Simulation summary

- HfZrGe2O8 (Amm2): DFT (LDA) (remark: doubtful) hole mass (harmonic mean over directions) 1.543 m_e
- Mg5S4Se (Cm): DFT-PBEsol electron effective mass 0.24 electron masses
- Y4AlN5 (C2/m): MACE-MPA-0 (machine-learned potential) (remark: without LO-TO splitting) highest zone-center phonon 576 cm⁻¹
- tetragonal Pb3ZrTi2O9 (#99), biaxially strained by +2.4% in the (100) plane, cell otherwise fixed: DFT-PBE mean distance to the nearest neighbour 2.037 Å, shortest distance from O to its first shell of neighbours 1.728 Å, longest distance from O to its first shell of neighbours 2.113 Å
- zinc blende Si0.5Ge0.5, biaxial ε∥ = -1%, (001) plane: DFT-PBEsol volume 21.0 Å³ per atom
- zinc-blende ZnS (F-43m), -0.8% uniaxial strain along [001]: PET-OMAD-S (machine-learned potential) lowest optical phonon at the zone centre (negative if imaginary) 278.0 cm⁻¹
- Fe2PdNi (P3m1), at 5 GPa: DFT-PBEsol lattice constant a 2.563 Å, lattice constant c 8.320 Å, density 9.708 g/cm³, mean distance to the nearest neighbour 2.492 Å, shortest distance from Pd to its first shell of neighbours 2.563 Å, longest distance from Pd to its first shell of neighbours 2.623 Å
- tetragonal RbPb2I5 (#140), at p = 4 GPa: DFT-PBEsol lattice constant a 8.530 Å, lattice constant c 14.30 Å, density 7.242 g/cm³, mean distance to the nearest neighbour 3.193 Å, shortest distance from I to its first shell of neighbours 3.126 Å, longest distance from I to its first shell of neighbours 3.231 Å
- WSSe, 2D sheet: PET-MAD-S 1.6 (machine-learned potential) formation energy -0.49 eV per atom
- vacancy-ordered double perovskite potassium hexabromoplatinate(IV): DFT-PBE formation energy -1.10 eV per atom; vs observed: formation enthalpy -1040 kJ/mol (single crystal, 298 K)
- monoclinic MgZn2S3 (#9), sheared by +5.4% between the [001] and [010] axes: SevenNet-l3i5 (machine-learned potential) energy relative to the unstrained cell 5.594 meV/atom, shear stress 1.568 GPa
- rhombohedral V2CO (#166), at p = 3 GPa: DFT-PBEsol volume 8.9 Å³ per atom